Task: estimate the LDA result for Al2Se2Te (space group R3m, #160).
Answer: formation energy per atom -0.65 eV/atom